Calculated properties

[optPBE-vdW] orthorhombic In7P3As4 (Imm2), neutral As self-interstitial (As(i)), 28-atom cell, chemical potentials of the pure elements (remark: doubtful: it includes the strain energy of another functional's geometry): E_form = 2.82 eV